Computed values

ordered In$_{0.5}$Al$_{0.5}$As (Pna2$_{1}$)
functional: r2SCAN meta-GGA
least direct gap in r2SCAN, from whose bands the model starts: 1.34 eV